Formula	Case	Theory	Remark	Result
aminated monoclinic HfO2(001) with 3.8 × 10¹⁴ cm⁻² bridging NH2 and 3.8 × 10¹⁴ cm⁻² bridging OH	reaction [C6H6N]* + HfCl4 → Cl* + [C6H6N]HfCl3 at a full inhibitor layer of aniline (bound by aniline + NH2* → C6H6N* + NH3; 3.8 per nm²), 1.06 nm² periodic slab, gas held at 10 Pa	transition-state theory on r2SCAN+rVV10	not checked against measurements; in the adsorbed product the ligand only bridges to the surface; the slab has a lower form; with estimated vibrations	Arrhenius activation energy of desorption of the gaseous product (250 °C) 1.52 eV; log10 of the prefactor of desorption of the gaseous product in s⁻¹ (250 °C) 19.3; log10 of the rate constant of desorption of the gaseous product in s⁻¹ (250 °C) 4.6
H-covered Si0.5Ge0.5(100)-(2×1) in which both atoms of every dimer carry one H each	reaction Si-H* + GeCl4 → Si-Cl* + GeHCl3, 1.22 nm² periodic slab, gas held at 10 Pa	transition-state theory on optB88-vdW//r2SCAN+rVV10	r2SCAN+rVV10 missed its lab check on sticking probabilities; one random arrangement of the alloy; with estimated vibrations	log10 of the net rate per site in s⁻¹, ignoring competing reactions (150 °C) -8.4; log10 of the net rate per site in s⁻¹, ignoring competing reactions (250 °C) -6.6; log10 of the net rate per site in s⁻¹, ignoring competing reactions (350 °C) -5.5; log10 of the net rate per site in s⁻¹, ignoring competing reactions (450 °C) -4.6
amorphous WO3 with 4.1 OH per nm² (a model of tungsten's native oxide), carrying the product of O-H* + Mo(cht)(CO)3 → O-Mo(CO)3(cht·H)*	reaction Mo(CO)3(cht·H)* + H2 → MoH(CO)3(cht·H)* + H* (with that H on an atom that held the fragment), 1.46 nm² periodic slab, gas held at 10 Pa	transition-state theory on rev-vdW-DF2//r2SCAN+rVV10	not checked against measurements; a lower path may exist; an unconfirmed saddle; one patch of a glass that a learned potential made; the precursor's own reaction is doubtful; with estimated vibrations	log10 of the rate constant of the reaction from the adsorbed state in s⁻¹ (250 °C) -1.5
clean (100) surface of TiN	reaction [C4H9S]* + Co(CO)3(NO) → [C4H9S]Co(CO)2(NO)* + CO at a full inhibitor layer of butanethiol (bound by BuSH → C4H9S* + ½ H2; 5.6 per nm²), cell footprint 1.78 nm²	optB88-vdW//r2SCAN+rVV10	not checked against measurements; other bonds change too; the reference layer relaxed to a lower form	reaction energy (from the separated reactants to the separated products) 2.28 eV
amorphous SiO2 surface with an OH density of 4.1 nm⁻²	triisobutylaluminium adsorbed on a full inhibitor layer of (dimethylamino)trimethylsilane (bound by SiMe3(NMe2) + H* → SiC3H9* + C2H7N; 2.8 per nm²), less one molecule per cell,, cell footprint 1.45 nm²	transition-state theory on ωB97M-V//r2SCAN+rVV10	not checked against measurements; one patch of a glass that a learned potential made; the slab has a lower form; with estimated vibrations	Arrhenius activation energy of molecular desorption (250 °C) 1.17 eV; log10 of the rate constant of molecular desorption in s⁻¹ (150 °C) 6.9; log10 of the rate constant of molecular desorption in s⁻¹ (250 °C) 9.6; log10 of the rate constant of molecular desorption in s⁻¹ (350 °C) 11.4
wurtzite-type CoO(0001) surface with a bridging OH coverage of 5.7 nm⁻² (model of the native oxide of Co)	reaction C3H9OSi* + H2O → C3H10OSi + OH* at a full inhibitor layer of (dimethylamino)trimethylsilane (bound by SiMe3(NMe2) + H* → SiC3H9* + C2H7N; 2.8 per nm²), 1.40 nm² periodic slab, gas held at 10 Pa	transition-state theory on HSE06-D3(BJ)//r2SCAN+rVV10	r2SCAN+rVV10 missed its lab check on layers' densities and losses	Arrhenius activation energy of desorption of the gaseous product (250 °C) 1.02 eV; log10 of the rate constant of desorption of the gaseous product in s⁻¹ (250 °C) 9.0
bare Co(0001)	H2 adsorbed on a full inhibitor layer of 3-hexyne (bound by hexyne → C6H9* + ½ H2; 3.4 per nm²), 1.47 nm² cell	optB88-vdW//r2SCAN+rVV10	r2SCAN+rVV10 missed its lab check on layers' densities and losses	molecular adsorption energy (negative if bound) -0.08 eV
clean Ru(10-10) surface	MoO2Cl2 adsorbed on a full inhibitor layer of (dimethylamino)trimethylsilane (bound by SiMe3(NMe2) → SiC5H14N* + ½ H2; 2.2 per nm²), less one molecule per cell,, 0.92 nm² periodic slab, gas held at 10 Pa	transition-state theory on rev-vdW-DF2//r2SCAN+rVV10	not checked against measurements; its electronic state is in doubt; r2SCAN+rVV10's magnetism here may be an artefact; with estimated vibrations	log10 of the equilibrium fractional coverage by the intact molecule, ignoring reactions (400 °C) 0.0
bare W(110)	HfCl4 adsorbed on a full inhibitor layer of FC6H4NH2 (bound by FC6H4NH2 → C6H5NF* + ½ H2; 2.7 per nm²), 1.48 nm² cell	r2SCAN+rVV10	-	shortest distance from the molecule's Cl to an inhibitor's H 2.54 Å; shortest distance from the molecule's Hf to an inhibitor's N 2.52 Å; height of the precursor's Hf above the undisturbed layer's top heavy atom 1.2 Å; net Bader charge of the adsorbed molecule -0.06 e
clean Ir(111) surface	MoCl5 adsorbed on a full inhibitor layer of aniline (bound by aniline → aniline*; 1.3 per nm²), less one molecule per cell,, cell footprint 1.59 nm²	transition-state theory on optB88-vdW//r2SCAN+rVV10	not checked against measurements; with estimated vibrations	Arrhenius activation energy of molecular desorption (400 °C) 3.53 eV; log10 of the rate constant of molecular desorption in s⁻¹ (250 °C) -14.9; log10 of the rate constant of molecular desorption in s⁻¹ (400 °C) -7.3; log10 of the rate constant of molecular desorption in s⁻¹ (550 °C) -2.5
clean Cu(111) surface	reaction [C4H9S]* + Ru(tmm)(CO)3 → [C4H9S]Ru(tmm)(CO)2* + CO (Ru(tmm)(CO)3 = tricarbonyl(trimethylenemethane)ruthenium) at a full inhibitor layer of diethyl sulfide (bound by Et2S → C4H9S* + ½ H2; 2.7 per nm²), 1.48 nm² periodic slab, gas held at 10 Pa	transition-state theory on r2SCAN+rVV10	not checked against measurements; an unconfirmed saddle; with estimated vibrations	log10 of the prefactor of the reaction from the adsorbed state in s⁻¹ (250 °C) 12.6; log10 of the rate constant of the reaction from the adsorbed state in s⁻¹ (250 °C) -2.4; log10 of the reaction probability per collision (250 °C) -17.2
clean C54-TiSi2(001) surface	reaction HfCp(OMe)3 → Hf(OMe)3* + C5H5* (HfCp(OMe)3 = (cyclopentadienyl)trimethoxohafnium), cell footprint 1.57 nm²	rev-vdW-DF2//r2SCAN+rVV10	r2SCAN+rVV10 missed its lab check on barriers; a higher saddle may lie on the way; the saddle may be that of another motion; the slab has a lower form	activation barrier (from the adsorbed state) 0.57 eV; transition-state energy (relative to the separated reactants) -2.70 eV